At the r²SCAN on HSE06 geometries level, a nearest-neighbor In_{Hf}–Nb_{Hf} pair in monoclinic hafnium oxide (charge -1, spin 1/2, about C1 symmetry, nucleus: Hf with 7 O at 2.03 to 2.25 Å, 3.42 Å from the atom with the most spin) shows a Voronoi spin population of the atom of 0.009 electrons. According to r²SCAN on HSE06 geometries, a nearest-neighbor B_{C}–O_{C} pair in diamond (carbon) (charge 0, spin 1/2, about Cs symmetry, nucleus: C with 4 C at 1.48 to 1.55 Å, 1.48 Å from the atom with the most spin) has a Voronoi spin population of the atom of -0.008 electrons.